DFT results

DFT (r2SCAN) predicts that Zn3Ga4 (R-3) has a free-carrier plasma energy without interband screening of 8.67 eV, a minimum unscreened plasma energy over polarizations of 7.98 eV, a position of the lowest plasmon resonance of 13.36 eV, a −ε_1/ε_2 at 633 nm of 3.4, a solar absorptance of an opaque sample of 7 % and a daylight transmittance of a 10 nm film of 10 %.
DFT (r2SCAN) predicts that silver arsenate (No. 15) has an average electron effective mass of 0.50 m0.
hybrid DFT (HSE06) gives Mg4NiO6H2 (No. 164) a calculated energy gap of 5.13 eV.
DFT (r2SCAN) gives ReAg3Cl2F6 (No. 12) a calculated minimum vertical gap between the valence and conduction bands of 0.38 eV and a calculated band gap with SOC of 0.21 eV.
r²SCAN+rVV10 gives C22H24Cl2N2O4 (P-1) a formation enthalpy of -0.23 eV/atom.
DFT (r2SCAN) predicts that Ga2SrBaSi2 (No. 164) has an absorption cross section per unit volume of a small sphere in water from 400 to 700 nm of 12 μm²/μm³ and an absorption cross section per unit volume of a small sphere in water from 700 to 1350 nm of 9.5 μm²/μm³.
DFT (r2SCAN) predicts that Ba3Cu2O6 (I4/mmm) has a stiffness coefficient c11 of 162 GPa, a stiffness coefficient c12 of 95.8 GPa, a stiffness coefficient c13 of 54.5 GPa, a stiffness coefficient c33 of 168 GPa, a stiffness coefficient c44 of 41.5 GPa and a stiffness coefficient c66 of 77.3 GPa.
DFT (r2SCAN) predicts that CsHf2(AsO4)3 (R-3c) has an energy separation between the two highest valence bands of 0.00 eV.
r²SCAN+rVV10 predicts that K10Se4S (No. 87) has an n-type DOS effective mass of 0.34 m0, a N_C (300 K) of 5e+18 per cm³, a CB1–CB2 separation of 1.10 eV, a hole mass of 40 m0, a DOS effective mass m*_DOS (holes) of 39 m0 and an effective DOS N_v (T = 300 K) of 6.1e+21 per cm³.
DFT (r2SCAN) gives InAg3Sc (No. 63) an ε″ (interband, 3 eV) of 16 and an ε″ (interband, 5 eV) of 6.4.
r²SCAN+rVV10 gives C11H9N3 (No. 2) an energy above the ground-state hull of 281 meV per atom, an E_coh of 5.14 eV/atom and a mass per unit volume of 1.40 g/cm^3.
DFT (r2SCAN) predicts that Al2CrV3C2 (No. 156) has an atomic volume of 11.7 A^3/atom.
DFT (r2SCAN) predicts that Zn9Au2Zr3 (No. 71) has an atomic volume of 16.3 A^3/atom.
r²SCAN+U gives VCeNa2O4 (No. 10) a spacing between the uppermost valence band and the next one of like spin of 0.01 eV.
DFT (r2SCAN) predicts that CuPd3La4 (No. 25) has a reflectance (λ = 450 nm) of 40 %, a reflectance (λ = 550 nm) of 49 %, a reflectance (λ = 633 nm) of 52 % and a reflectance (λ = 650 nm) of 52 %.
DFT (r2SCAN) predicts that Al4Ag7Mg (No. 164) has a Fermi-level density of states of 0.20 per eV per atom.